{"compound": "C diffusion along the fcc Ir Σ3[1-10](112) STGB", "method": "PBEsol", "remark": "the same calculation in r2SCAN missed its lab check", "ΔE for moving the solute from its most stable bulk Ir site to the segregation site (negative = downhill) [eV]": -1.11}